According to MGGAC, a neutral Cu antisite on the Pd site (Cu_{Pd}) in Cu5Pd4 (Immm, #71) (simulation box of 27 atoms) has a density of states within about 0.4 eV of the Fermi level of 0.422 states/eV per atom.

At the HISS level, neutral H in an interstitial position (H_{i}) in Br4FeMn (R-3m, #166) (simulation box of 24 atoms) shows a net spin moment of the cell of 35 μB and a largest spin moment on one atom of 4.677 μB.

According to r²SCAN, the CdO3Sn (100) surface (Pnma, #62) (11.2 Å slab) has a surface energy of 1.36 J/m2.

At the r²SCAN level, the (100) surface of Nb2PdSi2 (P4/mbm) (12.8 Å film) shows a surface energy of 2.46 J/m2.

According to LDA, Ga substituting for Si in MgCu2SiS2Se2 (Fmm2) (1 in 4) (remark: doubtful: it includes the strain energy of another functional's geometry) has a substitution energy of 0.09 eV.

At the PET-OMAD-S (machine-learned potential) level, CdHg2Zn2Se5 (Imm2) shows a formation energy of -0.45 eV/atom.

According to HSE06, Mo8TaW2 (C2/m, #12) has a density of states within about 0.4 eV of the Fermi level of 0.395 states/eV per atom.

At the SevenNet-0 (machine-learned potential) level, Co3Ga2Mn (Cmmm, #65) shows a lowest optical phonon at the zone centre (negative if imaginary) of 87.96 cm⁻¹.

At the HISS level, the Co2GeZn (110) surface (P4/mmm, #123) (8.0 Å slab) shows a work function of 4.71 eV.

At the r²SCAN level, a sheet of MnSeF (P3m1) (2 layers) shows a density of states within about 0.2 eV of the Fermi level of 0.315 states/eV per atom, a spin polarisation near the Fermi level of 99.99 % and a largest spin moment on one atom of 4.008 μB.

According to PBEsol, a neutral Ga antisite on the As site (Ga_{As}) (next to 4 Al) in AlAsGa3P3 (Pmm2, #25) (simulation box of 32 atoms) (remark: doubtful: the moment doesn't fit the electron count, so bands are partly filled on this k-mesh) has a net spin moment of the cell of 1 μB and a largest spin moment on one atom of 0.170 μB.

According to optB88-vdW, a neutral Pd vacancy (V_{Pd}) (site 1 of 3) in Ge3La2Pd4Si (P-4m2, #115) (simulation box of 30 atoms) has a density of states within about 0.4 eV of the Fermi level of 0.549 states/eV per atom.

At the DD-PBE0 level, Os on the Fe site (Os_{Fe}) in C4FeK2O4 (Fddd, #70) (site fraction 1/4) shows a calculated widest gap near the Fermi level of 5.528 eV and a calculated gap between filled and empty levels of 5.528 eV.

At the PBEsol+SOC level, a neutral In vacancy (V_{In}) (site 1 of 2) in CaIn2O6Sn (R3, #146) (simulation box of 30 atoms) shows a net spin moment of the cell of 2.997 μB and a largest orbital moment on one atom, in size of 0.002 μB.

At the MACE-MPA-0 (machine-learned potential) level, CuLaRhZn (R3m, #160) shows a shear modulus (Hill average) of 22.65 GPa, a Young's modulus (Hill average) of 61.03 GPa, an elastic constant C11 of 99.02 GPa, an elastic constant C12 of 43.72 GPa, an elastic constant C13 of 51.60 GPa and an elastic constant C33 of 111.2 GPa.

At the r²SCAN+D3(BJ) level, Ba substituting for Rb in Cs2RbAlCl6 (Fm-3m) (1 in 4) shows a calculated widest gap near the Fermi level of 5.341 eV and a calculated gap between filled and empty levels of 0.000 eV.